Relaxed structures from a DFT study of these cases, among others:
- MoO2Cl2 adsorbed on a full inhibitor layer of 3-hexyne (bound by hexyne + H* → C6H11*; 2.8 per nm²) on wurtzite CoO(0001) with 5.7 bridging OH per nm² (a model of cobalt's native oxide)
- the reaction O-[C6H11]* + MoO2Cl2 → O-MoOCl2(O[C6H11])* at a full inhibitor layer of 3-hexyne (bound by hexyne + H* → C6H11*; 2.8 per nm²) on wurtzite CoO(0001) with 5.7 bridging OH per nm² (a model of cobalt's native oxide)
- the reaction O-H* + MoO2Cl2 → O-MoO2Cl* + HCl at a full inhibitor layer of 3-hexyne (bound by hexyne + H* → C6H11*; 2.8 per nm²) on wurtzite CoO(0001) with 5.7 bridging OH per nm² (a model of cobalt's native oxide)
- the reaction MoO2Cl2 → MoO2Cl* + Cl* at a full inhibitor layer of 3-hexyne (bound by hexyne + H* → C6H11*; 2.8 per nm²) on wurtzite CoO(0001) with 5.7 bridging OH per nm² (a model of cobalt's native oxide)
- MoO2Cl2 adsorbed on a full inhibitor layer of 3-hexyne (bound by hexyne + H* → C6H11*; 2.8 per nm²), less one molecule per cell, on wurtzite CoO(0001) with 5.7 bridging OH per nm² (a model of cobalt's native oxide)
- the reaction O-H* + MoO2Cl2 → O-MoO2Cl* + HCl at a full inhibitor layer of 3-hexyne (bound by hexyne + H* → C6H11*; 2.8 per nm²), less one molecule per cell, on wurtzite CoO(0001) with 5.7 bridging OH per nm² (a model of cobalt's native oxide)
- the reaction O-[C6H11]* + MoO2Cl2 → O-MoOCl2(O[C6H11])* at a full inhibitor layer of 3-hexyne (bound by hexyne + H* → C6H11*; 2.8 per nm²), less one molecule per cell, on wurtzite CoO(0001) with 5.7 bridging OH per nm² (a model of cobalt's native oxide)
- the reaction MoO2Cl2 → MoO2Cl* + Cl* at a full inhibitor layer of 3-hexyne (bound by hexyne + H* → C6H11*; 2.8 per nm²), less one molecule per cell, on wurtzite CoO(0001) with 5.7 bridging OH per nm² (a model of cobalt's native oxide)

They can include metastable forms and reference structures, such as a clean host or a free molecule. Learned potentials proposed many of the starting structures, and made any amorphous part.

A slab (C24Cl2Co48H56MoO58), relaxed in r2SCAN+rVV10 with the first 40 atoms held:
189
Lattice="12.7368 0 0 -6.3684 11.0304 0 0 0 30" pbc="T T F"
H 1.754 0.906 6
H 8.122 0.905 6.001
H 0.161 3.662 6
H 6.529 3.664 6.001
H -1.429 6.42 6.001
H 4.937 6.42 6
H -3.023 9.176 6.001
H 3.343 9.177 6.001
O 1.616 0.841 6.953
O 7.983 0.842 6.953
O 4.662 0.851 7.036
O 11.029 0.853 7.035
O 0.023 3.599 6.952
O 3.07 3.609 7.035
O 6.391 3.6 6.953
O 9.437 3.61 7.036
O -1.568 6.356 6.953
O 1.477 6.366 7.035
O 4.799 6.357 6.953
O 7.845 6.368 7.035
O -3.161 9.113 6.953
O -0.115 9.124 7.035
O 3.206 9.114 6.953
O 6.253 9.125 7.036
Co -0.131 1.685 7.573
Co 6.237 1.686 7.574
Co -1.722 4.443 7.574
Co 4.645 4.444 7.575
Co -3.314 7.199 7.574
Co 3.053 7.201 7.575
Co -4.906 9.958 7.574
Co 1.461 9.959 7.574
Co 3.227 1.888 7.74
Co 9.595 1.89 7.74
Co 1.635 4.645 7.739
Co 8.002 4.647 7.74
Co 0.044 7.403 7.741
Co 6.411 7.405 7.74
Co -1.549 10.16 7.74
Co 4.818 10.162 7.739
O -0.1 1.85 9.539
O 6.305 1.862 9.531
O -1.658 4.628 9.526
O 4.745 4.594 9.515
O 3.154 7.296 9.528
O -3.151 7.351 9.507
O -4.861 10.098 9.512
O 1.549 10.09 9.5
O 3.202 1.808 9.683
O 9.572 1.868 9.701
O 1.561 4.566 9.697
O 7.944 4.626 9.686
O 0.036 7.357 9.708
O 6.365 7.386 9.699
O 4.788 10.144 9.702
O -1.547 10.158 9.687
Co 1.52 0.924 10.095
Co 7.911 0.915 10.078
Co -3.209 9.22 10.064
Co 3.154 9.167 10.105
Co -0.107 3.685 10.21
Co 6.32 3.692 10.217
Co 4.758 6.411 10.215
Co 3.196 3.666 10.295
Co -1.595 6.432 10.256
Co 7.995 6.491 10.308
Co 4.788 0.945 10.429
Co 11.122 0.93 10.446
Co 9.537 3.726 10.362
Co 1.606 6.411 10.384
Co 0.012 9.206 10.365
Co 6.35 9.214 10.426
O 7.934 0.776 11.991
O 1.522 0.916 12.016
O 3.083 9.062 12.003
O -3.245 9.201 11.964
O 4.8 6.308 12.147
O 3.228 3.622 12.243
O -0.18 3.699 12.165
O 6.361 3.681 12.157
O -1.497 6.404 12.203
O 8.024 6.546 12.248
O 9.487 3.763 12.326
O -0.052 9.226 12.321
O 4.797 0.951 12.418
O 1.569 6.323 12.375
O 6.309 9.222 12.407
O 11.072 0.888 12.456
Co 0.008 1.845 12.748
Co 3.214 7.285 12.734
Co -3.086 7.439 12.714
Co -4.755 10.151 12.67
Co 6.495 1.835 12.753
Co 9.369 1.841 12.839
Co 1.53 4.421 12.807
Co 1.609 10.055 12.789
Co 4.781 4.55 12.917
Co 3.063 1.774 13.011
Co -1.657 4.658 12.997
Co 7.856 4.692 12.959
Co 6.316 7.315 13.017
Co -1.76 10.105 13.036
Co -0.022 7.426 13.064
Co 4.538 9.983 13.088
O 1.462 2.691 14.019
O 4.5 8.112 14.032
O -1.895 8.35 14.023
O 7.92 2.439 14.109
O -3.469 10.896 14.146
O 2.821 10.407 14.308
O 6.808 5.795 14.383
H -1.001 2.345 14.568
H 6.017 3.397 14.581
H -4.638 8.762 14.693
H 7.852 1.823 14.865
O 0.52 7.123 14.861
H 4.178 8.169 14.938
H 1.414 2.65 14.979
C 5.3 4.099 15.012
H -2.003 8.299 14.977
H 6.49 10.783 14.971
C -1.231 4.432 15.112
H -0.192 4.771 15.09
H 0.426 10.582 15.128
C 5.823 5.371 15.161
H 3.885 2.586 15.281
C -1.371 2.957 15.404
C -3.701 10.527 15.441
H 10.312 2.697 15.498
C 2.446 10.87 15.516
H 2.58 4.769 15.575
H 5.857 9.268 15.615
C -4.696 9.409 15.581
H 8.862 4.113 15.651
C 6.648 10.005 15.73
H 10.834 0.34 15.775
C -2.092 5.32 15.769
C 4.268 3.425 15.877
C 1.143 10.982 15.851
H 8.613 5.827 15.969
H 5.81 7.306 15.99
O -1.737 6.51 16.137
C 9.253 4.972 16.2
C 5.372 6.335 16.217
H 4.289 6.441 16.177
H 3.849 0.964 16.325
C 9.946 0.279 16.405
C 3.071 4.214 16.383
H -4.463 8.768 16.436
C 3.17 0.14 16.505
Mo 0.108 7.27 16.573
H 9.738 1.295 16.741
H -0.41 1.494 16.717
C -0.583 2.566 16.657
H 4.765 2.946 16.733
H 0.385 3.07 16.673
H 6.546 10.475 16.709
H 7.109 2.566 16.831
H 2.345 3.524 16.819
O -0.592 8.752 16.923
H 5.852 0.33 17.069
C 6.934 0.412 17.163
H 3.318 4.926 17.167
Cl 2.305 7.659 17.246
H 4.224 9.473 17.387
C 7.273 1.831 17.625
H -1.092 2.888 17.566
C 5.791 5.918 17.628
C 3.876 10.472 17.644
C 9.241 4.717 17.714
H 5.546 4.876 17.841
H 6.863 6.047 17.768
C -3.587 10.919 17.933
H 8.306 1.929 17.958
H 9.906 3.898 17.986
H 8.238 4.453 18.045
H -4.034 9.927 18.042
H 0.823 10.74 17.964
H 1.991 0.6 18.216
Cl 0.05 5.617 18.237
H 4.655 10.96 18.236
H -3.165 5.604 18.254
H 2.996 10.358 18.275
H 5.277 6.542 18.363
H 6.643 2.111 18.474
H -1.668 10.318 18.753
C 3.926 0.033 18.932
H 4.385 1.022 18.859
H -2.806 10.944 19.955

A slab (C18Cl2Co48H46MoO58), relaxed in r2SCAN+rVV10 with the first 40 atoms held:
173
Lattice="12.7368 0 0 -6.3684 11.0304 0 0 0 27.5" pbc="T T F"
H 1.754 0.906 6
H 8.122 0.905 6.001
H 0.161 3.662 6
H 6.529 3.664 6.001
H -1.429 6.42 6.001
H 4.937 6.42 6
H -3.023 9.176 6.001
H 3.343 9.177 6.001
O 1.616 0.841 6.953
O 7.983 0.842 6.953
O 4.662 0.851 7.036
O 11.029 0.853 7.035
O 0.023 3.599 6.952
O 3.07 3.609 7.035
O 6.391 3.6 6.953
O 9.437 3.61 7.036
O -1.568 6.356 6.953
O 1.477 6.366 7.035
O 4.799 6.357 6.953
O 7.845 6.368 7.035
O -3.161 9.113 6.953
O -0.115 9.124 7.035
O 3.206 9.114 6.953
O 6.253 9.125 7.036
Co -0.131 1.685 7.573
Co 6.237 1.686 7.574
Co -1.722 4.443 7.574
Co 4.645 4.444 7.574
Co -3.314 7.199 7.574
Co 3.053 7.201 7.574
Co -4.906 9.958 7.574
Co 1.461 9.959 7.574
Co 3.227 1.888 7.74
Co 9.595 1.89 7.74
Co 1.635 4.645 7.739
Co 8.002 4.647 7.74
Co 0.044 7.403 7.741
Co 6.411 7.405 7.739
Co -1.549 10.16 7.74
Co 4.818 10.162 7.739
O 6.311 1.81 9.535
O -0.089 1.88 9.515
O 4.714 4.524 9.523
O -1.62 4.596 9.509
O 3.159 7.328 9.523
O -3.231 7.389 9.539
O 1.566 10.048 9.508
O -4.783 10.144 9.524
O 3.215 1.826 9.711
O 9.49 1.834 9.662
O 1.634 4.606 9.714
O 7.888 4.653 9.685
O 0.017 7.353 9.697
O 6.349 7.382 9.688
O -1.587 10.112 9.702
O 4.783 10.142 9.689
Co 1.516 0.971 10.131
Co -1.641 6.44 10.145
Co 4.737 6.367 10.138
Co 7.886 0.849 10.159
Co 6.298 3.638 10.216
Co -0.025 3.704 10.199
Co 9.508 3.706 10.217
Co 3.159 9.165 10.174
Co 11.098 0.969 10.328
Co -3.219 9.219 10.256
Co 6.393 9.239 10.316
Co 4.793 0.902 10.43
Co 3.191 3.656 10.434
Co 1.611 6.454 10.388
Co 7.949 6.497 10.364
Co 0.01 9.206 10.374
O 4.824 6.167 12.04
O 7.935 0.631 12.055
O 1.395 1.056 12.053
O 0.013 3.719 12.138
O -1.592 6.308 12.074
O 3.245 9.086 12.099
O 6.36 3.535 12.151
O 9.451 3.656 12.15
O -3.219 9.223 12.215
O 10.991 0.998 12.291
O 0.013 9.209 12.326
O 6.41 9.256 12.288
O 4.812 0.854 12.427
O 3.176 3.596 12.438
O 1.633 6.524 12.377
O 7.955 6.538 12.356
Co -1.651 4.509 12.708
Co 9.309 1.822 12.849
Co 7.87 4.611 12.792
Co 3.388 7.28 12.819
Co -3.076 7.376 12.794
Co 6.237 7.365 12.816
Co 4.724 10.142 12.806
Co -4.771 10.275 12.752
Co 3.079 1.706 12.878
Co 6.507 1.718 12.877
Co -0.14 1.929 12.862
Co 1.584 4.627 12.949
Co -0.091 7.338 12.864
Co 1.714 9.961 12.933
Co 4.877 4.487 12.983
Co -1.613 10.028 13.155
O -1.636 8.052 14.078
O 2.491 0.299 14.185
O 7.912 2.007 14.21
O 4.818 7.571 14.15
O -1.753 4.19 14.551
H 2.643 8.529 14.649
H 7.917 2.835 14.717
O 7.733 4.735 14.722
O 0.896 4.881 14.723
H 4.803 8.391 14.668
O 4.465 10.32 14.732
O -0.134 2.214 14.811
H 5.621 3.317 14.882
H -1.632 7.792 15.009
H -4.049 8.834 15.047
C 2.245 9.508 14.951
C 5.41 4.384 15.059
C -3.235 10.789 15.247
H 4.53 1.298 15.33
H 0.561 1.737 15.285
C 6.614 5.1 15.256
H 1.406 5.463 15.296
C 3.293 10.403 15.274
H 0.314 8.715 15.359
H 7.058 7.144 15.464
H 3.361 4.043 15.589
H 6.759 10.313 15.569
C 4.22 0.356 15.784
H 9.777 1.407 15.832
C 1.032 9.382 15.845
C -3.935 9.598 15.831
Mo -0.701 3.856 15.93
H 3.912 5.679 15.893
H 0.534 10.349 15.915
C 4.212 4.626 15.957
C 6.735 6.326 16.119
C 9.53 0.454 16.304
C -5.313 9.982 16.371
H 5.775 6.616 16.541
H -3.321 9.148 16.614
H 8.505 0.526 16.666
H 8.768 5.893 16.755
Cl -0.738 6.044 16.868
H 6.943 9.133 16.86
C 4.821 0 17.114
H 11.539 0.333 17.1
O -1.781 3.228 17.052
H -5.234 10.794 17.097
H 5.788 0.501 17.209
Cl 1.219 3.077 17.196
C 7.8 6.12 17.202
H 1.882 7.882 17.16
C 1.345 8.832 17.236
H -1.339 9.959 17.173
C 4.471 4.237 17.413
C 10.516 0.218 17.455
H 4.797 3.196 17.472
H 7.898 7.021 17.809
H 0.437 8.638 17.808
H 1.965 9.524 17.807
H 5.257 4.851 17.855
H 7.538 5.294 17.866
H 4.043 10.248 17.882
H 3.57 4.34 18.017
H 10.349 0.954 18.239
H 3.634 1.448 18.235
C 3.937 0.403 18.3
H -3.342 10.835 18.333
H 4.47 0.254 19.241

A slab (C18Cl2Co48H46MoO58), relaxed in r2SCAN+rVV10 with the first 40 atoms held:
173
Lattice="12.7368 0 0 -6.3684 11.0304 0 0 0 27.5" pbc="T T F"
H 1.754 0.906 6
H 8.122 0.905 6.001
H 0.161 3.662 6
H 6.529 3.664 6.001
H -1.429 6.42 6.001
H 4.937 6.42 6
H -3.023 9.176 6.001
H 3.343 9.177 6.001
O 1.616 0.841 6.953
O 7.983 0.842 6.953
O 4.662 0.851 7.036
O 11.029 0.853 7.035
O 0.023 3.599 6.952
O 3.07 3.609 7.035
O 6.391 3.6 6.953
O 9.437 3.61 7.036
O -1.568 6.356 6.953
O 1.477 6.366 7.035
O 4.799 6.357 6.953
O 7.845 6.368 7.035
O -3.161 9.113 6.953
O -0.115 9.124 7.035
O 3.206 9.114 6.953
O 6.253 9.125 7.036
Co -0.131 1.685 7.573
Co 6.237 1.686 7.574
Co -1.722 4.443 7.574
Co 4.645 4.444 7.574
Co -3.314 7.199 7.574
Co 3.053 7.201 7.574
Co -4.906 9.958 7.574
Co 1.461 9.959 7.574
Co 3.227 1.888 7.74
Co 9.595 1.89 7.74
Co 1.635 4.645 7.739
Co 8.002 4.647 7.74
Co 0.044 7.403 7.741
Co 6.411 7.405 7.739
Co -1.549 10.16 7.74
Co 4.818 10.162 7.739
O 6.315 1.796 9.538
O -0.09 1.887 9.516
O 4.692 4.517 9.53
O -1.641 4.608 9.508
O -3.228 7.394 9.534
O 3.197 7.35 9.508
O 1.543 10.022 9.52
O -4.784 10.159 9.523
O 3.223 1.825 9.722
O 9.485 1.813 9.665
O 1.625 4.597 9.705
O 7.858 4.654 9.674
O 0.019 7.346 9.687
O 6.351 7.393 9.687
O -1.564 10.101 9.711
O 4.786 10.161 9.69
Co 1.515 0.983 10.139
Co 4.75 6.363 10.139
Co 7.882 0.822 10.169
Co 6.281 3.626 10.212
Co -0.043 3.714 10.183
Co 9.48 3.699 10.172
Co -1.636 6.455 10.156
Co -3.215 9.228 10.242
Co 3.163 9.181 10.174
Co 11.105 0.979 10.349
Co 1.635 6.465 10.333
Co 7.951 6.498 10.348
Co 6.391 9.252 10.314
Co 4.798 0.888 10.443
Co 0.006 9.166 10.433
Co 3.17 3.654 10.451
O 4.869 6.157 12.042
O 7.943 0.605 12.075
O 1.388 1.101 12.066
O 6.332 3.518 12.145
O 9.385 3.648 12.102
O -0.036 3.772 12.124
O -1.59 6.348 12.078
O 3.277 9.113 12.097
O -3.247 9.247 12.194
O 11.039 1.036 12.322
O 1.729 6.547 12.281
O 7.961 6.522 12.334
O 6.4 9.271 12.287
O 4.816 0.831 12.448
O 0.001 9.101 12.387
O 3.09 3.618 12.474
Co -1.733 4.548 12.617
Co -4.787 10.308 12.724
Co 9.327 1.824 12.835
Co 7.831 4.604 12.803
Co 3.444 7.294 12.788
Co -3.09 7.398 12.773
Co 6.274 7.371 12.806
Co 4.733 10.17 12.834
Co 3.09 1.71 12.886
Co 6.516 1.704 12.875
Co -0.117 2.001 12.905
Co 1.506 4.709 12.919
Co 1.692 9.91 12.922
Co 4.832 4.462 12.959
Co -0.033 7.208 13.075
Co -1.619 9.984 13.171
O 4.866 7.58 14.147
O -1.721 8.066 14.078
O 2.47 0.306 14.199
O 7.939 2.035 14.201
O -1.946 4.159 14.443
O 0.441 5.547 14.436
H 2.755 8.46 14.545
H 7.949 2.852 14.72
H 5.723 3.147 14.717
O 7.621 4.855 14.721
H 4.851 8.374 14.698
O 4.366 10.438 14.736
O 0.109 2.624 14.796
H -4.275 8.832 14.916
C 2.255 9.364 14.917
C 5.37 4.151 14.998
H -1.79 7.824 15.012
H 1.043 5.907 15.102
H 0.391 8.379 15.25
C -3.296 10.695 15.22
H 0.798 2.2 15.323
C 6.47 4.996 15.285
C 3.204 10.343 15.294
H 4.635 1.038 15.356
H 3.399 3.469 15.453
H 6.686 10.462 15.562
C -4.088 9.532 15.746
C 4.23 0.111 15.762
H 6.697 7.026 15.763
C 1.082 9.026 15.804
Mo -0.904 4.092 15.859
C 4.166 4.104 15.913
H 9.447 1.303 15.991
H 3.703 5.093 15.994
H 0.51 9.928 16.009
C 6.42 6.111 16.293
C -5.428 9.991 16.325
C 9.336 0.298 16.402
H -3.509 8.978 16.486
Cl -1.541 6.205 16.734
H 5.412 6.25 16.68
H 6.749 9.147 16.732
H 8.32 0.212 16.789
O -1.761 3.143 16.941
H 2.055 7.419 16.896
H 8.44 5.786 17.01
H -1.404 9.555 17.025
H 11.368 0.315 17.138
Cl 1.125 4.193 17.111
C 1.469 8.322 17.103
C -1.566 10.637 17.061
H -5.278 10.715 17.129
H 5.789 0.054 17.202
H 5.041 2.618 17.223
C 4.494 3.561 17.303
C 7.434 5.87 17.417
C 10.368 0.111 17.518
H 0.59 8.012 17.671
H 2.08 8.969 17.735
H 3.59 3.388 17.887
H 5.125 4.257 17.857
H 3.984 10.126 17.92
H 7.215 4.954 17.969
H 7.414 6.701 18.124
H 10.169 0.81 18.329
H 3.712 1.002 18.332
H -3.366 10.421 18.273
C -2.424 10.968 18.288
H -1.896 10.695 19.203

A slab (C18Co48H46O56), relaxed in r2SCAN+rVV10 with the first 40 atoms held:
168
Lattice="12.7368 0 0 -6.3684 11.0304 0 0 0 27.5" pbc="T T F"
H 1.754 0.906 6
H 8.122 0.905 6.001
H 0.161 3.662 6
H 6.529 3.664 6.001
H -1.429 6.42 6.001
H 4.937 6.42 6
H -3.023 9.176 6.001
H 3.343 9.177 6.001
O 1.616 0.841 6.953
O 7.983 0.842 6.953
O 4.662 0.851 7.036
O 11.029 0.853 7.035
O 0.023 3.599 6.952
O 3.07 3.609 7.035
O 6.391 3.6 6.953
O 9.437 3.61 7.036
O -1.568 6.356 6.953
O 1.477 6.366 7.035
O 4.799 6.357 6.953
O 7.845 6.368 7.035
O -3.161 9.113 6.953
O -0.115 9.124 7.035
O 3.206 9.114 6.953
O 6.253 9.125 7.036
Co -0.131 1.685 7.573
Co 6.237 1.686 7.574
Co -1.722 4.443 7.574
Co 4.645 4.444 7.574
Co -3.314 7.199 7.574
Co 3.053 7.201 7.574
Co -4.906 9.958 7.574
Co 1.461 9.959 7.574
Co 3.227 1.888 7.74
Co 9.595 1.89 7.74
Co 1.635 4.645 7.739
Co 8.002 4.647 7.74
Co 0.044 7.403 7.741
Co 6.411 7.405 7.739
Co -1.549 10.16 7.74
Co 4.818 10.162 7.739
O 6.346 1.818 9.531
O -0.081 1.872 9.504
O 4.728 4.525 9.527
O -1.654 4.628 9.503
O 3.145 7.329 9.53
O -3.257 7.393 9.522
O 1.575 10.06 9.509
O -4.82 10.152 9.51
O 3.236 1.831 9.704
O 9.526 1.886 9.692
O 1.649 4.598 9.699
O 7.936 4.648 9.709
O 0.052 7.317 9.694
O 6.345 7.401 9.692
O -1.555 10.098 9.701
O 4.771 10.169 9.7
Co 1.53 0.978 10.111
Co -0.039 3.723 10.118
Co 4.733 6.376 10.123
Co -1.644 6.473 10.125
Co 7.929 0.865 10.151
Co 6.325 3.651 10.204
Co -3.237 9.235 10.167
Co 3.162 9.164 10.184
Co 9.545 3.736 10.348
Co 6.371 9.257 10.34
Co 4.817 0.907 10.387
Co 11.123 0.992 10.373
Co 3.192 3.662 10.442
Co 1.625 6.418 10.444
Co 7.937 6.501 10.369
Co 0.039 9.159 10.355
O 1.458 1.02 12.024
O -0.101 3.729 12.016
O 4.825 6.189 12.031
O -1.704 6.474 12.039
O 8.001 0.648 12.056
O 6.381 3.548 12.148
O 3.252 9.088 12.116
O -3.285 9.284 12.106
O 9.53 3.75 12.33
O 0.069 9.106 12.31
O 6.373 9.293 12.322
O 4.854 0.845 12.392
O 11.066 1.045 12.357
O 3.157 3.599 12.432
O 1.665 6.394 12.422
O 7.89 6.552 12.372
Co 6.542 1.719 12.842
Co -0.026 1.984 12.843
Co 7.858 4.64 12.838
Co -1.581 4.697 12.757
Co 3.356 7.252 12.805
Co 6.192 7.401 12.826
Co -3.181 7.468 12.763
Co 4.696 10.18 12.85
Co -4.784 10.285 12.791
Co 3.12 1.702 12.871
Co 9.362 1.864 12.862
Co 4.845 4.48 12.898
Co -1.594 9.981 12.904
Co 1.711 9.963 12.914
Co -0.096 7.268 13.03
Co 1.433 4.493 13.115
O -0.268 5.5 14.073
O -1.799 8.242 14.06
O 2.533 0.305 14.228
O 7.92 2.028 14.203
O 4.766 7.598 14.167
O 0.93 2.907 14.291
H 2.572 8.526 14.629
H 7.858 2.871 14.684
H 4.734 8.422 14.675
H 5.46 3.273 14.813
O 7.594 4.706 14.795
O 4.327 10.399 14.78
H 1.501 2.375 14.856
C 5.258 4.334 15.016
H -0.297 5.351 15.021
H -1.914 8.306 15.011
C 2.144 9.48 14.964
H -4.156 8.933 15.137
H 0.208 8.658 15.234
H 3.156 4.062 15.258
C 6.439 5.053 15.273
C 3.147 10.408 15.309
C -3.323 10.868 15.386
H 4.507 1.312 15.516
H 6.909 7.09 15.565
H -6.051 10.526 15.57
H 3.712 5.668 15.673
C 3.966 4.606 15.76
C 0.899 9.291 15.8
H 9.524 1.402 15.908
C -4.076 9.689 15.933
H 0.376 10.243 15.925
C 4.085 0.433 16.002
C 6.497 6.268 16.161
C 9.319 0.432 16.366
C -5.482 10.081 16.387
H 5.505 6.574 16.487
H 8.286 0.451 16.71
H 6.695 9.212 16.741
H -3.524 9.229 16.757
H 8.425 5.753 17.004
H 1.709 7.695 17.022
H 11.317 0.299 17.182
C 3.992 4.183 17.229
C 1.161 8.632 17.154
H -5.434 10.81 17.198
C 4.65 0.034 17.337
H 4.298 3.139 17.316
C 7.425 6.013 17.353
H -1.528 9.986 17.368
C 10.289 0.213 17.53
H 5.63 0.506 17.456
H 3.009 4.288 17.694
H 0.23 8.404 17.682
H 4.702 4.785 17.801
H 1.761 9.277 17.799
H 7.06 5.192 17.973
H 7.492 6.905 17.978
H 3.799 10.255 17.98
H 10.122 0.962 18.305
C 3.774 0.405 18.539
H -3.549 10.908 18.503
H 3.556 1.473 18.556
H 4.268 0.143 19.477

A slab (C18Co48H46O56), relaxed in r2SCAN+rVV10 with the first 40 atoms held:
168
Lattice="12.7368 0 0 -6.3684 11.0304 0 0 0 27.5" pbc="T T F"
H 1.754 0.906 6
H 8.122 0.905 6.001
H 0.161 3.662 6
H 6.529 3.664 6.001
H -1.429 6.42 6.001
H 4.937 6.42 6
H -3.023 9.176 6.001
H 3.343 9.177 6.001
O 1.616 0.841 6.953
O 7.983 0.842 6.953
O 4.662 0.851 7.036
O 11.029 0.853 7.035
O 0.023 3.599 6.952
O 3.07 3.609 7.035
O 6.391 3.6 6.953
O 9.437 3.61 7.036
O -1.568 6.356 6.953
O 1.477 6.366 7.035
O 4.799 6.357 6.953
O 7.845 6.368 7.035
O -3.161 9.113 6.953
O -0.115 9.124 7.035
O 3.206 9.114 6.953
O 6.253 9.125 7.036
Co -0.131 1.685 7.573
Co 6.237 1.686 7.574
Co -1.722 4.443 7.574
Co 4.645 4.444 7.574
Co -3.314 7.199 7.574
Co 3.053 7.201 7.574
Co -4.906 9.958 7.574
Co 1.461 9.959 7.574
Co 3.227 1.888 7.74
Co 9.595 1.89 7.74
Co 1.635 4.645 7.739
Co 8.002 4.647 7.74
Co 0.044 7.403 7.741
Co 6.411 7.405 7.739
Co -1.549 10.16 7.74
Co 4.818 10.162 7.739
O -0.059 1.844 9.516
O 6.331 1.82 9.531
O 4.748 4.541 9.519
O -1.626 4.599 9.51
O 3.151 7.342 9.527
O -3.242 7.353 9.517
O -4.82 10.126 9.507
O 1.554 10.056 9.514
O 3.226 1.847 9.701
O 9.538 1.872 9.694
O 1.638 4.613 9.698
O 7.958 4.634 9.711
O 0.034 7.348 9.697
O 6.358 7.395 9.694
O -1.558 10.134 9.697
O 4.766 10.159 9.704
Co 1.559 0.946 10.123
Co 7.919 0.868 10.132
Co -0.017 3.695 10.135
Co -1.629 6.446 10.13
Co 4.737 6.387 10.123
Co -3.214 9.21 10.114
Co 6.335 3.649 10.2
Co 3.145 9.175 10.191
Co 6.366 9.247 10.344
Co 4.796 0.932 10.429
Co 11.13 0.977 10.38
Co 3.204 3.681 10.418
Co 9.562 3.719 10.353
Co 1.617 6.445 10.415
Co 7.943 6.485 10.374
Co 0.009 9.187 10.394
O 7.987 0.666 12.037
O 1.538 0.881 12.039
O 4.801 6.205 12.032
O -1.674 6.381 12.049
O -3.245 9.15 12.032
O -0.019 3.636 12.054
O 6.405 3.561 12.143
O 3.202 9.103 12.129
O 9.573 3.725 12.339
O -0.031 9.142 12.35
O 6.345 9.271 12.33
O 4.808 0.91 12.413
O 11.078 1.024 12.378
O 3.185 3.655 12.382
O 1.631 6.435 12.387
O 7.868 6.527 12.375
Co -4.731 10.14 12.741
Co 6.52 1.724 12.83
Co 0.05 1.868 12.776
Co -1.514 4.621 12.769
Co 7.895 4.619 12.841
Co 3.326 7.268 12.802
Co -3.168 7.379 12.752
Co 6.17 7.387 12.843
Co 9.362 1.843 12.866
Co 4.872 4.492 12.888
Co 1.641 9.981 12.893
Co 4.669 10.157 12.87
Co 3.062 1.776 13.03
Co -0.127 7.271 13.022
Co -1.714 10.029 13.006
Co 1.493 4.533 13.052
O 1.416 2.619 14.114
O -0.158 5.418 14.098
O -1.819 8.145 14.08
O -3.452 10.935 14.115
O 7.913 2.01 14.196
O 4.72 7.601 14.172
H 7.863 2.848 14.686
H 4.673 8.424 14.682
H 2.395 8.604 14.662
H 5.494 3.271 14.818
O 7.638 4.692 14.799
O 4.28 10.363 14.8
C 5.299 4.334 15.015
H -1.943 8.126 15.033
C 2.037 9.595 14.979
H 1.352 2.475 15.062
H -0.276 5.391 15.05
H -0.014 9.063 15.165
H -5.963 10.395 15.219
H 3.204 4.055 15.285
C 6.482 5.052 15.263
H -4.053 8.76 15.336
C 3.098 10.455 15.318
C -3.245 10.719 15.438
H 6.926 7.102 15.491
H 4.516 1.222 15.602
H 3.753 5.674 15.663
C 4.014 4.616 15.768
C 0.756 9.535 15.781
H 9.681 1.439 15.922
C -4.09 9.622 16.016
H 0.381 10.543 15.979
C 3.998 0.43 16.141
C 6.536 6.292 16.118
C -5.543 10.067 16.173
C 9.34 0.501 16.365
H 5.544 6.596 16.448
H 6.56 9.257 16.542
H 8.303 0.641 16.664
H 8.484 5.835 16.947
H 1.305 7.753 16.888
H -5.615 10.905 16.869
H -3.688 9.297 16.98
C 0.888 8.745 17.084
C 4.066 4.226 17.245
H 11.264 0.104 17.272
C 7.485 6.09 17.302
H 4.372 3.183 17.353
C 4.337 0.24 17.595
C 10.22 0.165 17.573
H -0.08 8.613 17.576
H 3.091 4.344 17.727
H 5.264 0.782 17.805
H 4.785 4.839 17.791
H 1.554 9.248 17.788
H -1.805 10.218 17.799
H 7.548 7.003 17.897
H 7.143 5.284 17.954
H 3.575 10.239 18.021
H 10.124 0.937 18.338
H 2.981 1.741 18.402
H 2.354 0.098 18.479
C 3.258 0.701 18.58
H 3.606 0.612 19.612
